First-principles data

formula, symmetry, case, method, remark, result
Nb4Ta2C3N3, #164, -, r²SCAN, -, mean density of states in a window of roughly ±0.4 eV centred on E_F 0.302 states/eV per atom
CuBaSi, #198, -, GGA-PBEsol, -, mean density of states in a window of roughly ±0.4 eV centred on E_F 0.559 states/eV per atom
V2O3, R-3, "Ti substituting for V (site 2 of 3), 25% Ti", GGA-PBEsol, -, mean density of states in a window of roughly ±0.4 eV centred on E_F 0.730 states/eV per atom; electron spin polarization in an energy window around E_F 29.93 %; total spin moment per cell 2.468 μB; largest on-site spin moment 1.287 μB
AlInMg6, #123, "neutral vacancy on the magnesium sublattice (next to 4 Al and 8 Mg), 32-atom cell", LDA, -, mean density of states in a window of roughly ±0.4 eV centred on E_F 0.431 states/eV per atom
Sn4P5N3, #146, -, r²SCAN, -, mean density of states in a window of roughly ±0.4 eV centred on E_F 0.184 states/eV per atom
In5FeY, #47, "zirconium substitutional on yttrium, 1 in 4", r²SCAN, -, mean density of states in a window of roughly ±0.4 eV centred on E_F 0.385 states/eV per atom; total spin moment per cell 0.001 μB; largest on-site spin moment 2.580 μB
Sn6CuAu2Ni3, #164, "neutral vacancy on the nickel sublattice (next to 2 Au and 6 Sn), 36-atom cell", r2SCAN+rVV10, -, mean density of states in a window of roughly ±0.4 eV centred on E_F 0.406 states/eV per atom
RuLiO3, #167, "sodium substitutional on lithium, 1 in 8", HSEsol+SOC, "doubtful: a missing or small moment may come from starting with too little spin, or none", mean density of states in a window of roughly ±0.4 eV centred on E_F 0.301 states/eV per atom
Co9WNb2, #123, "molybdenum substitutional on niobium, 1 in 8", SG4, -, mean density of states in a window of roughly ±0.4 eV centred on E_F 0.948 states/eV per atom
Cu4MgCa2Si3, #115, -, HSEsol, -, mean density of states in a window of roughly ±0.4 eV centred on E_F 0.304 states/eV per atom
Nb2GaC MAX phase, P63/mmc, "Cl substituting for C, 1 in 8", HSE06, -, mean density of states in a window of roughly ±0.4 eV centred on E_F 0.359 states/eV per atom
WTa2S5Se, #8, "nitrogen substitutional on sulfur (site 3 of 3), 1 in 20", HSE06+D3(BJ), -, mean density of states in a window of roughly ±0.4 eV centred on E_F 0.286 states/eV per atom
InIr2Sc4, #166, -, HISS, -, mean density of states in a window of roughly ±0.4 eV centred on E_F 0.355 states/eV per atom
InRuLa3, #161, "lead substitutional on indium, 1 in 6", HSEsol, -, mean density of states in a window of roughly ±0.4 eV centred on E_F 0.515 states/eV per atom
antiperovskite Co3MgC, -, -, r2SCAN+rVV10, -, mean density of states in a window of roughly ±0.4 eV centred on E_F 0.642 states/eV per atom; electron spin polarization in an energy window around E_F -0.39 %; largest on-site spin moment 0.828 μB
Nb2Ta3Se4, #8, -, LDA, -, mean density of states in a window of roughly ±0.4 eV centred on E_F 0.544 states/eV per atom